Pb2 Se1 Te1 in R-3m / MACE-MPA-0 (machine-learned potential) / volume 32.8 Å³ per atom